Computed values

crystal; system; method; remark; log10 of the site-normalized net reaction rate in s⁻¹ at 150 °C, with competing channels neglected; log10 of the site-normalized net reaction rate in s⁻¹ at 250 °C, with competing channels neglected; log10 of the site-normalized net reaction rate in s⁻¹ at 350 °C, with competing channels neglected
amorphous SiO2 surface bearing 4.1 OH groups per nm²; "reaction O-H* + Hf(OiPr)4 → O-Hf(OiPr)3* + iPrOH (Hf(OiPr)4 = tetraisopropoxohafnium) at a full inhibitor layer of acetic acid (bound by AcOH + OH* → C2H3O2* + H2O; 3.4 per nm²), less one molecule per cell,, supercell area 1.45 nm², p_gas = 10 Pa"; transition-state theory on rev-vdW-DF2//r2SCAN+rVV10; "not checked against measurements; an unconfirmed saddle; one patch of a glass that a learned potential made; the separated products may be too high; the slab has a lower form; with estimated vibrations"; 4.1; 3.3; 2.1
amorphous Si3N4 film surface with NH2 and NH site densities of 4.3 and 4.3 nm⁻², respectively; "reaction N-H* + TiCl4 → N-TiCl3* + HCl at a full inhibitor layer of acetylacetone (enol) (bound by Hacac + NH2* → C5H7O2* + NH3; 3.4 per nm²), less one molecule per cell,, supercell area 1.16 nm², p_gas = 10 Pa"; transition-state theory on rev-vdW-DF2//r2SCAN+rVV10; "not checked against measurements; its edge-sharing tetrahedra may be unusually reactive; one patch of a glass that a learned potential made; the slab has a lower form; with estimated vibrations"; -15.3; -12.6; -10.8
bare Ru(0001); "reaction [C4H9S]* + Hf(NMe2)4 → NMe2* + [C4H9S]Hf(NMe2)3 (Hf(NMe2)4 = tetrakis(dimethylamido)hafnium) at a full inhibitor layer of butanethiol (bound by BuSH → C4H9S* + ½ H2; 5.7 per nm²), 1.57 nm² cell, gas at 10 Pa"; transition-state theory on optB88-vdW//r2SCAN+rVV10; "not checked against measurements; a surface atom is drawn up, over an unknown barrier; an inhibitor lifts off the surface, over an unknown barrier; from a constrained structure, not a true saddle; the final products' energy is unknown; with estimated vibrations"; -57.9; -48.1; -41.4
amorphous Al2O3 surface bearing 7.2 OH groups per nm²; "reaction [C4H9O3P]H* + Mo(NtBu)2(NMe2)2 → [C4H9O3P]Mo(NtBu)2(NMe2)* + HNMe2 (Mo(NtBu)2(NMe2)2 = bis(tert-butylimido)bis(dimethylamido)molybdenum) at a full inhibitor layer of butylphosphonic acid (bound by BuPO3H2 + OH* → PC4H10O3* + H2O; 5.4 per nm²), less one molecule per cell,, supercell area 1.11 nm², p_gas = 10 Pa"; transition-state theory on r2SCAN+rVV10; "not checked against measurements; a chelated product may be lower; an upper limit; crowded by its periodic images; one patch of a glass that a learned potential made; the reference layer relaxed to a lower form; the slab has a lower form; with estimated vibrations"; 4.2; 4.1; 4.1
amorphous HfO2 with 6.7 OH per nm²; "reaction [C4H9N]H* + HfCp(NMe2)3 → [C4H9N]Hf(C5H5)(NMe2)2* + HNMe2 (HfCp(NMe2)3 = (cyclopentadienyl)tris(dimethylamido)hafnium) at a full inhibitor layer of butylamine (bound by BuNH2 + OH* → C4H10N* + H2O; 4.2 per nm²), 1.19 nm² cell, gas at 10 Pa"; transition-state theory on rev-vdW-DF2//r2SCAN+rVV10; "not checked against measurements; a higher saddle may lie on the way; one patch of a glass that a learned potential made; with estimated vibrations"; -36.5; -30.9; -27.1